At the r2SCAN level, Ar in an interstitial position (Ar(i)) in cubic BAs (space group F-43m) shows a shortest Ar–B bond length, q = +1 of 1.87 angstrom and a shortest Ar–B bond length, q = 0 of 1.84 angstrom.